intermetallic Mg4IrAuSn2 (space group No. 187) | PET-OMAD-S (machine-learned potential) | lowest optical phonon at the zone centre (negative if imaginary) -34.46 cm⁻¹
Ti2InAlC (space group P4/mmm) | rMS-RPBEl | volume 15.0 Å³ per atom
intermetallic Mg2RuGa3 (space group No. 166), -3% equibiaxial strain in (0001) | WC | volume 15.8 Å³ per atom
PbBrI (space group No. 11), +2% equibiaxial strain in (100) | rVV10 | lowest optical phonon at the zone centre (negative if imaginary) 10.62 cm⁻¹
intermetallic LiNiAl2 (space group No. 225), in the LiPtAl2 lattice | r2SCAN+rVV10 | density of states within about 0.2 eV of the Fermi level 0.258 states/eV per atom | mean Fermi velocity 9.354 10⁵ m/s | largest spin moment on one atom 0.000 μB
Sc2C (space group Fd-3m) | DFT (PBEsol) (remark: doubtful) | phonon-limited resistivity at 300 K 61.5 μΩ cm
Ti6O (titanium oxide) (space group No. 162), ε_[11-20] = +2%, uniaxial | mBEEF | computed band gap 0.00 eV
Sr3La4O9 (strontium lanthanum oxide) (space group No. 155), in the Ba3La4O9 lattice | r2SCAN+D4 | mean electronic relative permittivity 3.757 | long-wavelength refractive index (mean over directions) 1.938 | birefringence (extraordinary less ordinary index) -0.014